r2SCAN predicts that Ho6Ir2Au (space group P-6) has a N(EF) of 0.878 per eV per atom.

r2SCAN predicts that MnFeCo2 (space group Fm-3m) has a N(EF) of 0.39 per eV per atom.

r2SCAN gives CuAu7 (space group Im-3m) a N(EF) of 0.311 per eV per atom.

r2SCAN gives CeNiCu (space group Pnma) a N(EF) of 1.154 per eV per atom.

r2SCAN+U gives Li6Ni13Si6O32 (space group C2/m) a N(EF) of 0.28 per eV per atom.

r2SCAN predicts that La5Ge3As (space group P63/mcm) has a N(EF) of 0.052 per eV per atom.

r2SCAN predicts that TiMn4BeGa2 (space group I41/amd) has a N(EF) of 0.42 per eV per atom.

r2SCAN gives CaFe2Si2 (space group I4/mmm) a N(EF) of 0.40 per eV per atom.

r2SCAN predicts that Mg5Tl (space group Cm) (spin polarization neglected) has a N(EF) of 0.36 per eV per atom.

r2SCAN gives Cu2MnFeS4 (space group I-42m) a N(EF) of 0.321 per eV per atom.

PBE gives Ta2WCo2B4 (space group C2/m) a N(EF) of 0.53 per eV per atom.

r2SCAN+U gives CaFeO3 (space group Pnma) a N(EF) of 0.061 per eV per atom.

PBE predicts that Ti9O (space group C2/m) has a N(EF) of 1.03 per eV per atom.

r2SCAN+U gives MnVO4 (space group Cmmm) a N(EF) of 0.076 per eV per atom.

r2SCAN+U predicts that K2Fe2Cr3O9 (space group P-3m1) has a N(EF) of 0.127 per eV per atom.

r2SCAN+U predicts that Ca2CoFeO6 (space group P21/c) has a N(EF) of 0.013 per eV per atom.